Calculated properties

FeCl2 surface with (10-14) orientation, reaction Fe* + 2 Cl* + Hacac(g) → Fe vacancy + FeCl(acac)(g) + HCl(g) at a top Fe atom (originally bonded to 5 Cl), surface unit cell of 1.50 nm² by r²SCAN+rVV10 (remark: this method missed its lab check on which materials etch; includes a rearrangement of the surface; the vacancy's form may be peculiar to r2SCAN+rVV10) → ΔE_rxn per atom removed (overall reaction) 2.02 eV
(2×2)-O_hcp/Ru(0001) at θ_O = 0.25, C atom (in C14H17Ru; bonded to H, 2 C and Ru; one of 7 alike) of the adsorbed product of the step Ru(EtCp)2 → C14H17Ru* + H* (Ru(EtCp)2 dissociates at a C-H bond of an ethyl's CH3), coverage = 0.99/nm2 by PBEsol ΔSCF on r²SCAN+rVV10 geometries (remark: not checked against measurements; the product may have lower forms) → shift in carbon 1s binding energy from that of carbon bonded to H, 2 C and Ru in gaseous bis(ethylcyclopentadienyl)ruthenium, 1.43, 1.43 and 2.18 Å from its non-hydrogen neighbors, once the adsorbate-free surface's work function is added -0.18 eV
a-InGaZnO4, O atom (neighbours Zn at 1.94 Å (which has 5 O), Zn at 2.00 Å (4 O), In at 2.06 Å (5 O), Zn at 2.20 Å (6 O); 3.27 Å from the defect) at an O vacancy holding one H (charge -1; as H on metal; the missing O was bonded to 3 In and 1 Ga; nearest metals In at 2.1 Å, In at 2.3 Å, Ga at 2.4 Å, In at 2.6 Å and Ga at 3.7 Å) by r²SCAN (remark: such values missed their lab check; a learned potential made the glass; metals trap two of the electrons, and in HSE06 such forms are almost never as stable as charge +1) → ¹⁷O quadrupolar coupling constant C_Q -3.52 MHz, EFG asymmetry parameter η 0.63
the reaction SiCl2I* → SiCl2* + I* on Si-terminated C54-TiSi2(111) by RPBE//rev-vdW-DF2 (remark: not checked against measurements) → energy of reaction with all species adsorbed separately -0.15 eV
gas-phase reaction Ni(EtCp)2 → Ni(cyclo[C(CH2)CHCHCHCH])(EtCp) + CH3 by a collision-limit estimate on PBE0-D3(BJ) with Lindemann falloff (remark: not checked against measurements) → upper-limit log10 k (k in s⁻¹) at 300 °C with 100 Pa of N2 as bath gas -8.0
anatase TiO2 with 1 Sr for Ti and 2 F for O in 8 formula units, lowest arrangement found, stress-free, space group P-42m, the ideal anatase cell's axes a ≤ b by PBEsol on r²SCAN+rVV10 geometries (remark: not checked against measurements) → mean Z*aa(O) -2.95 e, mean oxygen dynamical effective charge along the b axis -2.95 e, mean cc component of the Born effective charge tensor of O -2.84 e, mean Z*aa(F) -2.15 e, mean fluorine dynamical effective charge along the b axis -2.15 e, mean cc component of the Born effective charge tensor of F -0.91 e
α-cristobalite SiO2(101) with 4.9 single silanols per nm², band of the Hf-O stretch of OH bonded to Hf (the lower in wavenumber of 2 such; one mode per cell) at the reacting site after the step Hf-O-H* + SiCl4 → Hf-O-SiCl3* + HCl (earlier: HfCl4 binds at O-H and loses Cl as HCl, then H2O replaces the grafted group's Cl with OH, releasing HCl (three times)), 1.6 nm² cell by PBEsol (remark: such values missed their lab check in r2SCAN+rVV10; the product may have lower forms) → ν̃_harm 541 cm-1
zinc-blende SiGe (F-43m), Se on Si's site, an ordered alloy, net spin 1 μB at charge +1 and 0 μB at charge 0 by HSE06 (remark: such barriers missed their lab check, and real ones can be far lower) → Marcus activation energy for electron capture by the defect in charge state +1 0.75 eV
HCOOH on CH3C/Rh(111) at a precoverage of 4.0 CH3C/nm², 1.01 nm² surface supercell by optB88-vdW//rev-vdW-DF2 (remark: the same calculation in rev-vdW-DF2 missed its lab check on clean surfaces; an adsorbed state may be short-lived) → ΔΔE_ads vs. clean surface (positive = weaker binding) -0.04 eV
zinc-blende GaAs (F-43m), Si on Ga's site, charge +1, Td symmetry, local vibrational mode: the only one, 3-fold degenerate by PBEsol at r²SCAN's lattice → harmonic vibrational frequency (64-site supercell, single k-point) 369 cm-1
clean (100) surface of germanium with buckled dimers in a p(2×2) arrangement, recoil ejection of Ge from the surface, kick along the outward normal to the Ge atom, which has 3 Ge-Ge bonds to the surface and is outermost, 1.28 nm² cell at 0 K by RPBE on r²SCAN geometries (remark: the same calculation in r2SCAN missed its lab check on differences between elements' cohesive energies) → single-point removal energy of neutral Ge with no geometry optimization 4.39 eV
bixbyite indium oxide, carbon substituting for oxygen complexed with fluorine substituting for oxygen (C_{O}–F_{O}), global-minimum configuration found for each charge state by DD-r²SCAN (remark: not checked against measurements) → lowest principal elastic dipole moment at charge -1 and EF = Ev (positive sign: defect expands the lattice) 10.5 eV, median eigenvalue of Pij for q = -1 and EF = Ev (positive = lattice expansion) 12.0 eV, highest principal component of the elastic dipole tensor, P_max (charge state -1, Fermi level at the valence band maximum, positive for expansion of the host) 13.7 eV